{"formula": "α-alumina", "sg": "R-3c, rhombohedral", "case": "S at the O position (S_O)", "xc": "DFT (r2SCAN)", "Bader charge on S for defect charge state q = +4 [e]": 0.99, "Bader charge on S for defect charge state q = +2 [e]": -0.50, "Bader charge on S for defect charge state q = +1 [e]": -1.12, "Bader charge on S for defect charge state q = 0 [e]": -1.67}